Simulation summary

Measurements on Sc2S3 (Fddd) find a formation enthalpy of -1171.5 kJ/mol (298 K). When Sc2S3 (Pnma) is calculated with SevenNet-l3i5 (machine-learned potential), the E_f is -1.81 eV atom⁻¹.
When BiHgP (R3m) is calculated with LDA (remark: doubtful: it includes the strain energy of another functional's geometry), the E_f is 0.17 eV atom⁻¹.
We ran r2SCAN+SOC on Al2PdY (Cmcm) and found that its E_f is -0.85 eV atom⁻¹.
We ran PET-OMAD-S+D3(BJ) (machine-learned potential) on ordered K0.5Na0.5ZnP (P-3m1) and found that its E_f is -0.42 eV atom⁻¹.
We ran RPA@r2SCAN on B4PAs2Sb (Pmm2) and found that its E_f is -0.10 eV atom⁻¹.
When H2InCl5 (P1) is calculated with r2SCAN+D3(BJ)-ATM, the E_f is -0.94 eV atom⁻¹.
We ran r2SCAN on AlFe6Ge (P4/mmm) and found that its E_f is -0.13 eV atom⁻¹.
We ran r2SCAN on MgPbSn4Se5S (Pm) and found that its E_f is -0.61 eV atom⁻¹.
We ran vdW-DF3-opt1 on Ca2NH (R-3m) and found that its E_f is -1.01 eV atom⁻¹.
We ran HSE06 on MnRu4Ga3 (R-3m) (remark: not the ground state) and found that its E_f is -0.38 eV atom⁻¹.
When Rh2Ti5Ta (P-4m2) is calculated with MACE-MPA-0 (machine-learned potential), the E_f is -0.41 eV atom⁻¹.
When CdPb4S5 (R-3m) is calculated with optB88-vdW (remark: doubtful: it includes the strain energy of another functional's geometry), the E_f is -0.69 eV atom⁻¹.
When Al3P2As (I-4m2) is calculated with SCAN, the E_f is -0.71 eV atom⁻¹.
When RbAu3S2 (P-3m1) is calculated with HSE06, the E_f is -0.53 eV atom⁻¹.
When MgAuP (P4/nmm) is calculated with HSE06 (remark: doubtful: it includes the strain energy of another functional's geometry), the E_f is -0.26 eV atom⁻¹.
When RuPtZnAl (F-43m) is calculated with N12, the E_f is -0.62 eV atom⁻¹.
We ran BEEF-vdW on Y2La3Si2O12 (C2/m) (remark: doubtful: it includes the strain energy of another functional's geometry) and found that its E_f is -3.19 eV atom⁻¹.
We ran OFR2 on Ni4AgAl5 (P4/mmm) and found that its E_f is -0.54 eV atom⁻¹.
We ran r2SCAN on VTa3C2 (Pm) and found that its E_f is -0.66 eV atom⁻¹.
When Ag2SrSe2 (P-3m1) is calculated with LDA, the E_f is -0.89 eV atom⁻¹.
When Ba3Mg2CdO6 (C2) is calculated with HSE06, the E_f is -2.36 eV atom⁻¹.
We ran rVV10 on NbOIBr2 (C2) and found that its E_f is -1.61 eV atom⁻¹.
When Ba2Sb (Fm-3m) is calculated with rSCAN, the E_f is -1.04 eV atom⁻¹.
We ran SevenNet-l3i5 (machine-learned potential) on AuCaBaSb (F-43m) and found that its E_f is -0.89 eV atom⁻¹.